Calculated properties

## gas-phase reaction HfBr(OMe)3 → Hf(OMe)3 + Br
a collision-limit estimate on ωB97M-V//PBE0-D3(BJ) results
remark: not checked against measurements
log10 of an upper bound on the high-pressure rate constant in s⁻¹ at 200 °C: -31.6
log10 of an upper bound on the high-pressure rate constant in s⁻¹ at 300 °C: -23.0
log10 of an upper bound on the high-pressure rate constant in s⁻¹ at 400 °C: -16.9

## the gas-phase reaction Zr(SiMe3)(OMe)3 → Zr(OMe)3 + SiMe3
a collision-limit estimate on r²SCAN-D4//PBE0-D3(BJ) results
remark: not checked against measurements
log10 of an upper bound on the high-pressure rate constant in s⁻¹ at 400 °C: 1.9

## gas-phase reaction Co(acac)(C4H6) → Co(acac) + butadiene, C4H6: butadiene, acac: acetylacetonato
a collision-limit estimate on CCSD(T)//PBE0-D3(BJ) results
remark: not checked against measurements; a ground state's spin is unsure; a large T1 diagnostic; the program warned about an electronic state
log10 of an upper bound on the high-pressure rate constant in s⁻¹ at 200 °C: -4.9
log10 of an upper bound on the high-pressure rate constant in s⁻¹ at 300 °C: -0.7
log10 of an upper bound on the high-pressure rate constant in s⁻¹ at 400 °C: 2.3

## the gas-phase reaction Rh(iPr-amd)(CO)2 → Rh(iPr-amd)(CO) + CO, iPr-amd: N,N'-diisopropylacetamidinato
a collision-limit estimate on ωB97M-V//PBE0-D3(BJ) results
remark: not checked against measurements
log10 of an upper bound on the high-pressure rate constant in s⁻¹ at 300 °C: 0.2

## gas-phase reaction RhH(PF3)4 → RhH(PF3)3 + PF3
a collision-limit estimate on PBE0-D3(BJ) results
remark: not checked against measurements
log10 of an upper bound on the high-pressure rate constant in s⁻¹ at 200 °C: 5.1
log10 of an upper bound on the high-pressure rate constant in s⁻¹ at 300 °C: 7.7
log10 of an upper bound on the high-pressure rate constant in s⁻¹ at 400 °C: 9.5

## gas-phase reaction Ir(C5Me5)(cod) → Ir(C5Me5) + cod, cod: 1,5-cyclooctadiene
a collision-limit estimate on PBE0-D3(BJ) results
remark: not checked against measurements
log10 of an upper bound on the high-pressure rate constant in s⁻¹ at 200 °C: -33.5
log10 of an upper bound on the high-pressure rate constant in s⁻¹ at 300 °C: -23.9
log10 of an upper bound on the high-pressure rate constant in s⁻¹ at 400 °C: -17.2